Computed values

We ran r²SCAN shifted to the HSE06 gap on cubic LaCu4Ga intermetallic (space group No. 216) and found that its refractive index at long wavelengths is 6.59, its electronic permittivity is 43.5, its refractive index at 589 nm is 3.20, its onset of direct absorption at 1 per μm is 0.74 eV, its calculated onset above band gap is 0.43 eV and its onset of direct absorption at 10 per μm is 0.95 eV.
When tetragonal BaAg2SiSe4 (space group No. 121) is calculated with r²SCAN+rVV10 shifted to the HSE06 gap, the refractive index at long wavelengths is 2.55, the electronic permittivity is 6.51, the refractive index at 589 nm is 2.77, the birefringence at long wavelengths is 0.205, the birefringence at 589 nm is 0.255 and the onset of direct absorption at 1 per μm is 2.52 eV.
When monoclinic Cs3In3(PO4)4 (space group No. 15) is calculated with r²SCAN shifted to the HSE06 gap, the refractive index at long wavelengths is 1.64, the electronic permittivity is 2.68, the refractive index at 589 nm is 1.65, the birefringence at long wavelengths is 0.020, the birefringence at 589 nm is 0.021 and the Abbe number is 64.
When monoclinic Ba3Sb2(PO4)4 (space group No. 15) is calculated with r²SCAN shifted to the HSE06 gap, the refractive index at long wavelengths is 1.77, the electronic permittivity is 3.12, the refractive index at 589 nm is 1.79, the birefringence at long wavelengths is 0.047, the birefringence at 589 nm is 0.052 and the Abbe number is 45.
We ran r²SCAN shifted to the HSE06 gap on Cr2S3 (space group P-1) and found that its refractive index at long wavelengths is 3.24, its electronic permittivity is 10.5, its refractive index at 589 nm is 3.91, its birefringence at long wavelengths is 0.054, its birefringence at 589 nm is 0.398 and its onset of direct absorption at 1 per μm is 1.73 eV.
We ran r²SCAN shifted to the HSE06 gap on rhombohedral thallium platinum uranium oxide Tl2PtU3O12 (space group No. 166) and found that its refractive index at long wavelengths is 2.17, its electronic permittivity is 4.73, its refractive index at 589 nm is 2.27, its birefringence at long wavelengths is 0.099, its birefringence at 589 nm is 0.110 and its Abbe number is 17.
We ran r²SCAN+rVV10 shifted to the HSE06 gap on monoclinic rubidium lithium cadmium sulfide RbLiCdS2 (space group No. 12) and found that its refractive index at long wavelengths is 2.02, its electronic permittivity is 4.07, its refractive index at 589 nm is 2.11, its birefringence at long wavelengths is 0.075, its birefringence at 589 nm is 0.102 and its Abbe number is 14.
When orthorhombic AsClF2 (space group No. 40) is calculated with r²SCAN+rVV10 shifted to the HSE06 gap, the refractive index at long wavelengths is 1.70, the electronic permittivity is 2.88, the refractive index at 589 nm is 1.72, the birefringence at long wavelengths is 0.240, the birefringence at 589 nm is 0.267 and the Abbe number is 35.
When Rb3La2AcTe6 (space group C2/m) is calculated with r²SCAN+rVV10 shifted to the HSE06 gap, the refractive index at long wavelengths is 2.38, the electronic permittivity is 5.65, the refractive index at 589 nm is 2.63, the birefringence at long wavelengths is 0.134, the birefringence at 589 nm is 0.218 and the onset of direct absorption at 1 per μm is 2.80 eV.
When monoclinic cesium lithium iron chloride CsLiFe2Cl8 (space group No. 12) is calculated with r²SCAN+U+rVV10 shifted to the HSE06 gap, the refractive index at long wavelengths is 1.75, the electronic permittivity is 3.07, the refractive index at 589 nm is 1.81, the birefringence at long wavelengths is 0.019, the birefringence at 589 nm is 0.022 and the Abbe number is 16.
We ran r²SCAN+rVV10 shifted to the HSE06 gap on monoclinic rubidium thallium uranium selenide RbTl2USe4 (space group No. 10) and found that its refractive index at long wavelengths is 2.84, its electronic permittivity is 8.06, its refractive index at 589 nm is 3.12, its birefringence at long wavelengths is 0.559, its birefringence at 589 nm is 0.530 and its onset of direct absorption at 1 per μm is 1.20 eV.
We ran r²SCAN shifted to the HSE06 gap on trigonal AgIn(BF4)2 (space group No. 147) and found that its refractive index at long wavelengths is 1.49, its electronic permittivity is 2.23, its refractive index at 589 nm is 1.51, its birefringence at long wavelengths is 0.011, its birefringence at 589 nm is 0.013 and its Abbe number is 47.
When monoclinic C4H12CuN2O4 (space group No. 14) is calculated with r²SCAN+rVV10 shifted to the HSE06 gap, the refractive index at long wavelengths is 1.59, the electronic permittivity is 2.54, the refractive index at 589 nm is 1.61, the birefringence at long wavelengths is 0.109, the birefringence at 589 nm is 0.115 and the Abbe number is 56.
We ran r²SCAN+rVV10 shifted to the HSE06 gap on monoclinic C8H14O6 (space group No. 4) and found that its refractive index at long wavelengths is 1.55, its electronic permittivity is 2.41, its refractive index at 589 nm is 1.56, its birefringence at long wavelengths is 0.072, its birefringence at 589 nm is 0.076 and its Abbe number is 70.
When orthorhombic cesium iron oxide Cs3FeO4 (space group No. 44) is calculated with r²SCAN+U shifted to the HSE06 gap, the refractive index at long wavelengths is 1.84, the electronic permittivity is 3.40, the refractive index at 589 nm is 1.92, the birefringence at long wavelengths is 0.096, the birefringence at 589 nm is 0.158 and the onset of direct absorption at 1 per μm is 2.32 eV.
We ran r²SCAN shifted to the HSE06 gap on rhombohedral Cs2Zr(IO3)6 (space group No. 148) and found that its refractive index at long wavelengths is 1.93, its electronic permittivity is 3.73, its refractive index at 589 nm is 1.98, its birefringence at long wavelengths is 0.088, its birefringence at 589 nm is 0.093 and its Abbe number is 26.